DFT results

crystal & space group & theory & calculated minimum direct band gap [eV] & calculated E_gap with SO coupling [eV] \\
\hline
Pb2TeS & R-3m & hybrid DFT (HSE06) & 1.05 & 0.31 \\